DFT results

Within GFN1-xTB (tight binding), silicon carbide in Cmmm (biaxially strained by +1.6% in the (001) plane) is found to have a ΔE vs. the undeformed cell of 5.698 meV atom⁻¹ and a mean in-plane normal stress in the tension-positive convention of 3.674 GPa.